With r2SCAN, we obtain for TiCo2Zn in Fm-3m, cubic a volume of 12 Å³/atom. Calculations on LiAl(CO3)2 in R-3, rhombohedral with r2SCAN yield a volume of 9 Å³/atom. With r2SCAN, we obtain for ZrCoNi4 in F-43m, cubic a volume of 12 Å³/atom. Calculations on WSi2O7 in C2 with r²SCAN+rVV10 yield a volume of 13 Å³/atom. With r2SCAN, we obtain for Ta2Ga4Ge in Cmcm, orthorhombic (NM calculation) a volume of 16 Å³/atom. Calculations on SbTe3 in C2, monoclinic with r²SCAN+rVV10 yield a volume of 33 Å³/atom. Calculations on Mn3FeGe3 in C2/m, monoclinic with r2SCAN yield a volume of 15 Å³/atom. Calculations on Sc2VTe5 in C2/m with r²SCAN+rVV10 yield a volume of 29 Å³/atom.